formula & space group & theory & energy separation ΔE to the next valence band [eV] \\
\hline
α-BeSO$_4$ & - & r2SCAN & 0.00 \\
monoclinic Nd$_3$Si$_2$O$_8$Cl & C2/c, #15 & r2SCAN & 0.02 \\
Cs2NaAsS4 & C2/m & r2SCAN+rVV10 & 0.05 \\
orthorhombic KCuThSeS$_2$ & Cmcm, #63 & r2SCAN+rVV10 & 0.09 \\
tetragonal Ca$_4$GeS$_5$ & I4, #79 & r2SCAN & 1.22 \\
Sr2(CN2)BrCl & Cm & r2SCAN & 0.02 \\
orthorhombic Li$_2$PdP$_2$O$_7$ & Imma, #74 & r2SCAN & 0.69 \\
C12H8Ca2O6 & P21/c & r2SCAN+rVV10 & 0.00 \\
monoclinic TiP$_4$O$_{12}$ & C2/c, #15 & r2SCAN & 0.00 \\
Ba3Sb4Se9 & P21/c & r2SCAN+rVV10 & 0.00 \\
orthorhombic MgInGaO$_4$ & Imma, #74 & r2SCAN & 0.05 \\
BaVO3Cl & Pnma & r2SCAN & 0.00 \\
cubic Rb$_2$LiBiCl$_6$ & Fm$\bar{3}$m, #225 & r2SCAN+rVV10 & 0.56 \\
triclinic C$_{16}$H$_{12}$CdN$_{10}$O$_6$ & P$\bar{1}$, #2 & r2SCAN+rVV10 & 0.07 \\
Ba2SiS8O28 & P21/c & r2SCAN & 0.00 \\
RuPS & P21/c & r2SCAN & 0.49 \\
ScSbTe3 & Pnma & r2SCAN+rVV10 & 0.00 \\
orthorhombic LaInS$_3$ & Pnma, #62 & r2SCAN & 0.00 \\
C5H5N5O5 & C2/c & r2SCAN+rVV10 & 0.00 \\
rhombohedral KNaIn$_2$Br$_6$ & R3, #146 & r2SCAN+rVV10 & 1.40 \\
orthorhombic LiBC$_2$O$_4$F$_2$ & Cmcm, #63 & r2SCAN & 0.00 \\
Rb2Ag2SiS4 & C2/c & r2SCAN+rVV10 & 0.06 \\
monoclinic C$_{14}$H$_{20}$Br$_3$IN$_2$ & C2/c, #15 & r2SCAN+rVV10 & 0.00 \\
Rb4Br3F & P2/c & r2SCAN+rVV10 & 0.02 \\
trigonal Ag$_6$Br$_5$F & P3m1, #156 & r2SCAN+rVV10 & 0.00 \\
RbSm2CuSe4 & Cmcm & r2SCAN+rVV10 & 0.04 \\
monoclinic C$_{40}$H$_{16}$Br$_2$N$_8$O$_2$ & C2, #5 & r2SCAN+rVV10 & 0.27 \\
KGaSe2 & C2/c & r2SCAN+rVV10 & 0.00 \\
rhombohedral K$_3$CeSm$_3$S$_8$ & R$\bar{3}$m, #166 & r2SCAN+rVV10 & 0.00 \\
tetragonal TbSF & P4/nmm, #129 & r2SCAN & 0.00 \\
triclinic C$_{10}$H$_{10}$Cl$_2$N$_2$ & P$\bar{1}$, #2 & r2SCAN+rVV10 & 0.01 \\
orthorhombic RbBiCr$_2$O$_8$ & Pnna, #52 & r2SCAN & 0.00 \\